r2SCAN+rVV10 run on LaKTe4 [P4/nbm, tetragonal] finished: shear modulus = 18 GPa, Young's modulus = 44 GPa